DFT results

Calculations on the cubic Co3Ni(111) surface (Pm-3m) (8.0 Å thick layer) with mBEEF (remark: doubtful) yield a spin polarisation near the Fermi level of -72.58 %.

Calculations on a neutral Au-site vacancy (V_Au) (site 1 of 4) in tetragonal Mg2MnAu9 (P4/mmm) (calculated in a cell of 24 atoms) with hybrid DFT (HSE06) yield a spin polarisation near the Fermi level of -3.80 %, a net spin moment of the cell of 9.847 μB and a largest spin moment on one atom of 4.649 μB.

With OFR2, we obtain for a neutral In self-interstitial (In_i) in rhombohedral InCoF6 (R-3) (calculated in a cell of 32 atoms) a spin polarisation near the Fermi level of -98.42 %, a net spin moment of the cell of 13 μB and a largest spin moment on one atom of 2.957 μB.

With DFT (LDA), we obtain for the (11-20) surface of AgCrTe2 (R-3m) (7.9 Å film) a spin polarisation near the Fermi level of 72.60 % and a largest spin moment on one atom of 3.730 μB.

Calculations on the (010) surface of Ir3Co4 (P-1) (10.4 Å film) with hybrid DFT (HSE06) (remark: doubtful: the cells may be in different spin or electronic states, so their differences needn't come from the stated change) yield a spin polarisation near the Fermi level of -22.36 % and a largest spin moment on one atom of 2.392 μB.

With r²SCAN+rVV10, we obtain for the tetragonal HfTa2Mn3(110) surface (P4/mmm) (8.6 Å thick layer) a spin polarisation near the Fermi level of -49.56 % and a largest spin moment on one atom of 3.052 μB.

With DFT (r2SCAN), we obtain for substitutional vanadium on the Sn site in trigonal NbSnS2Se2 (P-3m1) (1/4 substitution) (remark: doubtful) a spin polarisation near the Fermi level of 35.59 % and a net spin moment of the cell of 3.602 μB.

Calculations on the monoclinic Fe4Pd3Ni(010) surface (C2/m) (6.8 Å thick layer) with hybrid DFT (HSE06) (remark: doubtful) yield a spin polarisation near the Fermi level of -26.78 %.

With DFT (r2SCAN), we obtain for a neutral Yb-site vacancy (V_Yb) in cubic YbNiSb (F-43m) (calculated in a cell of 24 atoms) (remark: 4f moments left out) a spin polarisation near the Fermi level of -19.95 %, a net spin moment of the cell of 4.44 μB and a largest spin moment on one atom of 0.696 μB.

With N12, we obtain for substitutional Mn on the vanadium site (Mn_V) (site 3 of 3) in rhombohedral Ti4V3C3N4 (R3m) (Mn doping level: 16.7%) a spin polarisation near the Fermi level of 0.94 %, a net spin moment of the cell of 2.905 μB and a largest spin moment on one atom of 2.543 μB.

Calculations on Al substituting for Ru in LiAg3Ru2O6 (C2/m) (1 in 6) with DFT (r2SCAN) yield a spin polarisation near the Fermi level of -92.91 %.

Calculations on neutral antisite Sb on the Cu sublattice (Sb_Cu) in hexagonal EuCuSb (P63/mmc) (calculated in a cell of 24 atoms) with HSE12 yield a spin polarisation near the Fermi level of 47.50 %, a net spin moment of the cell of 56.13 μB and a largest spin moment on one atom of 6.986 μB.